Simulation summary

compound	symmetry	system	expt.	method	remark	surface energy [J/m2]
AlInCu2O4(0 1 0) slab	C2/m, #12	thickness t = 6.1 Å	-	GGA-PBEsol	-	0.9
Sr2K5As3(1 0 0) slab	I4/mmm, #139	thickness t = 5.4 Å	-	PET-OMat-S+D3(BJ) (machine-learned potential)	-	0.4
SnSiO4(1 1 0) slab	I4_1/amd, #141	thickness t = 11.6 Å	-	GGA-PBE	-	0.9
Co5Ru(1 0 0) slab	C2/m, #12	thickness t = 6.1 Å	-	PET-OMat-S (machine-learned potential)	-	2.2
monoclinic silver(I) carbonate(0 0 1) slab	-	thickness t = 5.0 Å	-	PW91	doubtful: it includes the strain energy of another functional's geometry	0.4
lutetium nickel borocarbide(1 0 0) slab	I4/mmm, #139	thickness t = 3.5 Å	-	r²SCAN	doubtful: it includes the strain energy of another functional's geometry	2.4
Sr2SeS(1 1 0) slab	P4/mmm, #123	thickness t = 15.5 Å	-	GGA-PBE	-	0.3
AlB2-type magnesium diboride(11-20) slab	P6/mmm, #191	thickness t = 4.6 Å	-	GGA-PBE	-	2.5
WCoP(0 0 1) slab	Pnma, #62	thickness t = 13.4 Å	-	DFT-LDA	doubtful: it includes the strain energy of another functional's geometry	3.0
Zn2Cd3S2Se3(0 1 0) slab	Cm, #8	thickness t = 4.2 Å	-	GGA-PBE	-	0.2
Ni2GeSi(1 1 0) slab	Pmm2, #25	thickness t = 4.5 Å	-	PET-OMat-S (machine-learned potential)	-	0.8
Ti	Fm-3m	(001) surface, 12.3 Å film	Ti (phase not stated): mean surface energy 1.69 J/m² (solid-vapor, at the melting point)	PW91	doubtful: it includes the strain energy of another functional's geometry	1.6
NbTa5(1 0 0) slab	P2/m, #10	thickness t = 11.4 Å	-	r²SCAN	doubtful: it includes the strain energy of another functional's geometry	2.9
1T-lithium titanium disulfide(10-10) slab	-	thickness t = 5.9 Å	-	GGA-PBE	doubtful: it includes the strain energy of another functional's geometry	0.6
SbVSe4(1 1 0) slab	Imma, #74	thickness t = 5.2 Å	-	GGA-PBEsol	-	0.2
GaCuAsBr(11-20) slab	R3m, #160	thickness t = 4.1 Å	-	PET-MAD-S 1.6 (machine-learned potential)	-	0.4
Nb5CN4	I4/m	(110) surface, 9.9 Å film	-	r²SCAN	doubtful: it includes the strain energy of another functional's geometry	1.7
GeSi2C2Sn(11-20) slab	P3m1, #156	thickness t = 5.2 Å	-	MACE-MPA-0 (machine-learned potential)	-	0.9
Al8TiTa(1 1 0) slab	P2/m, #10	thickness t = 10.2 Å	-	EAM (force field)	-	1.1
AuIn	P4/mmm	(110) surface, 15.6 Å film	-	revPBE+D3(BJ)	doubtful: it includes the strain energy of another functional's geometry	1.0
BeNaAs(11-20) slab	P6_3/mmc, #194	thickness t = 3.8 Å	-	SCAN	doubtful: it includes the strain energy of another functional's geometry	0.8
Ga2Li3(0001) slab	R-3m, #166	thickness t = 9.2 Å	-	GGA-PBEsol	-	1.9
TaNbAsP	Pc	(010) surface, 9.6 Å film	-	MACE-MPA-0 (machine-learned potential)	-	1.6
In2GaSb3	Imm2	(010) surface, 6.9 Å film	-	MACE-MPA-0 (machine-learned potential)	-	0.4
GaScN2(10-10) slab	R-3m, #166	thickness t = 5.4 Å	-	optB88-vdW	doubtful: it includes the strain energy of another functional's geometry	1.7
antifluorite potassium telluride(1 1 1) slab	-	thickness t = 4.8 Å	-	GGA-PBE	-	0.1
hafnium mononitride(10-10) slab	P6_3/mmc, #194	thickness t = 10.9 Å	-	GGA-PBE	-	2.1
orthorhombic palladium monogermanide(0 1 0) slab	-	thickness t = 3.6 Å	-	DFT-LDA	doubtful: it includes the strain energy of another functional's geometry	1.3
yttrium niobate(0 0 1) slab	P2/c, #13	thickness t = 5.3 Å	-	GGA-PBE	doubtful: it includes the strain energy of another functional's geometry	0.8
AuLi3(1 1 0) slab	Fm-3m, #225	thickness t = 11.0 Å	-	MACE-MPA-0 (machine-learned potential)	-	0.5
α-lithium iodate(10-10) slab	-	thickness t = 18.7 Å	-	WC	doubtful: it includes the strain energy of another functional's geometry	0.6
B11 ZrAg	P4/nmm	(100) surface, 6.9 Å film	-	MEAM (force field)	-	2.0